With HSE06 ΔSCF on r2SCAN+rVV10 geometries, we obtain for a C atom (in C6H15HfO3; bonded to H, O and 2 C; one of 2 alike) of the adsorbed product of the step O-Hf(OiPr)3* + H2O → O-Hf(OH)(OiPr)2* + iPrOH (earlier: Hf(OiPr)4 monomer binds at O-H and loses OiPr as iPrOH) on α-cristobalite SiO2(101) with 4.9 single silanols per nm² (coverage 0.61 per nm²) (remark: its lab check passed, but had no case like this; the product may have lower forms) a core-level C 1s binding energy (from the vacuum level of the adsorbate-free surface, calibrated to one measured line) of 292.05 eV.

With r2SCAN ΔSCF on r2SCAN+rVV10 geometries, we obtain for a C atom (bonded to 3 C and Ru; one of 2 alike) of intact adsorbed Ru(EtCp)2 on Ru(0001) with one hcp-bound O atom per four top-layer Ru atoms (2×2 periodicity) (adsorbed at an areal density of 0.99/nm²) (remark: its lab check passed, but had no case like this; the hole is probably overscreened in this small cell) a core-level C 1s binding energy (from the Fermi level, calibrated to one measured line) of 284.75 eV.

Calculations on a C atom (bonded to H and 2 C, and to 2 Mo of the surface) of intact adsorbed hexafluoroacetylacetone (enol) on bare (110)-oriented molybdenum surface (adsorbed at an areal density of 0.89/nm²) with RPBE ΔSCF on r2SCAN+rVV10 geometries (remark: its lab check passed, but had no case like this) yield a core-level C 1s binding energy (from the Fermi level, calibrated to one measured line) of 284.51 eV.